With HSE06@PBE, we obtain for cubic Ge5SiN8 [F-43m, #216] a calculated band gap of 3.04 eV.
With optB88-vdW, we obtain for tetragonal SrC2 [I4/mmm] a formation enthalpy of -0.20 eV atom⁻¹. Experimentally, SrC2 (I4/mmm) has a formation enthalpy of -84.5 kJ/mol (tetragonal, 298 K).